Computed values

Au1 Sb1 Sn1 in F-43m, no. 216, neutral Au interstitial, 24-atom cell / DFT-r2SCAN / density of states within about 0.4 eV of the Fermi level: 0.355 states/eV per atom
Ti4CoAl3 in Cm, Pt substituting for Co, 1 in 5 / DFT-PBEsol / density of states within about 0.4 eV of the Fermi level: 0.935 states/eV per atom
Hf1 Pd2 Pt1 in P4/mmm, no. 123 / DFT-r2SCAN (remark: doubtful: the average over energy may be far from the value at the Fermi level itself, and can even change the other way) / density of states within about 0.4 eV of the Fermi level: 0.305 states/eV per atom
Pt3 Se8 V1 in P2/m, no. 10 / rVV10 / density of states within about 0.4 eV of the Fermi level: 0.381 states/eV per atom / spin polarisation near the Fermi level: 44.93 % / largest spin moment on one atom: 1.511 μB
Cu1 Mn1 Zr2 in P4/mmm, no. 123 / DFT-PBEsol / density of states within about 0.4 eV of the Fermi level: 0.910 states/eV per atom
A15 V3Pt in Pm-3n, no. 223 / TASK / density of states within about 0.4 eV of the Fermi level: 1.062 states/eV per atom
Au6 Ba1 Pd2 Sr7 in Fmm2, no. 42 / DFT-PBEsol / density of states within about 0.4 eV of the Fermi level: 0.526 states/eV per atom / energy of mixing from Sr4PdAu3 and Ba4PdAu3 in the Pmm2 structure: 1.911 meV/atom
Ba4 Cu1 Pt7 in Cmm2, no. 35, close pair / DFT-r2SCAN / density of states within about 0.4 eV of the Fermi level: 0.421 states/eV per atom / interaction energy of the pair (negative for attraction): 0.111 eV
Au3 Bi1 Ca2 in P6/mmm, no. 191, Mg dopant on a Ca site (next to 8 Au, 4 Bi and 2 Ca), 12.5% Mg / mBEEF (remark: doubtful) / density of states within about 0.4 eV of the Fermi level: 0.337 states/eV per atom
FeCoSn4 in I422, neutral Sn-on-Fe antisite, 24-atom cell / DFT-r2SCAN / density of states within about 0.4 eV of the Fermi level: 0.529 states/eV per atom / spin polarisation near the Fermi level: -16.51 % / largest spin moment on one atom: 2.672 μB
L12 TaRh3 / optB88-vdW / density of states within about 0.4 eV of the Fermi level: 0.618 states/eV per atom
Zr2Ta3Ge4 in P21/c / DFT-r2SCAN / density of states within about 0.4 eV of the Fermi level: 0.348 states/eV per atom